Formula, Space group, System, Functional, Remark, Result
tetragonal perovskite BaTiO3, -, substitutional vanadium on the barium site, r2SCAN with HSE06 band edges, the perfect host is probably unstable at 0 K; this method missed its lab check, highest stable charge 3 e; lowest stable charge 0.00 e
YAG (Y3Al5O12), -, iron at an interstitial site, DD-RSH-CAM, a lower state may be missing; the carriers may be the host's own; a charge may not be stable; a further charge may be stable; this method missed its lab check, highest stable charge 4 e
inverse spinel Zn2SnO4, P4122, substitutional erbium on the tin site, DD-RSH-CAM, the carriers may be the host's own; a charge may not be stable; this method missed its lab check, highest stable charge 1 e
MgAl2O4 spinel, Fd-3m, tungsten at an interstitial site, r2SCAN with HSE06 band edges, a lower state may be missing; the guest may have taken a host atom's site, highest stable charge 6 e
ordered Ga0.5Al0.5Sb, P-4m2, "cobalt at an interstitial site, ordered alloy", DD-RSH-CAM, a lower state may be missing; a charge may not be stable; a further charge may be stable; this method missed its lab check, highest stable charge 2 e
antiferroelectric PbZrO3, -, "substitutional potassium on the lead site, at the 4h position with 8 O nearest neighbours, average bond length 2.73 Å", r2SCAN with HSE06 band edges, a further charge may be stable; this method missed its lab check, highest stable charge 1 e; lowest stable charge -1 e
B4C, Cm, "Se on C's site, on the 2a site with 6 B neighbours at a mean 1.74 Å", DD-RSH-CAM, a further charge may be stable, highest stable charge 2 e; lowest stable charge -2 e
ordered Mg0.5Zn0.5Se, P-4m2, "nickel at an interstitial site, ordered alloy", DD-RSH-CAM, a lower state may be missing; a further charge may be stable; this method missed its lab check, highest stable charge 2 e; lowest stable charge 0.00 e
ordered Ga0.875Al0.125As, F-43m, "boron at an interstitial site, ordered alloy", r2SCAN with HSE06 band edges, a lower state may be missing; a further charge may be stable, highest stable charge 1 e; lowest stable charge -1 e
ordered In0.75Al0.25As, P-43m, "substitutional palladium on the aluminum site, ordered alloy", r2SCAN+rVV10 with HSE06 band edges, a charge may not be stable, highest stable charge 2 e
ordered Mg0.125Zn0.875Se, F-43m, "substitutional indium on the zinc site, ordered compound, not a random alloy, Wyckoff site 4b, 4 × Se at d_avg = 2.47 Å", DD-RSH-CAM, a lower state may be missing; a further charge may be stable; this method missed its lab check, highest stable charge 1 e
GaAl3P4, P-43m, "interstitial C, an ordered alloy", DD-RSH-CAM, a lower state may be missing; this method missed its lab check, highest stable charge 2 e; lowest stable charge -2 e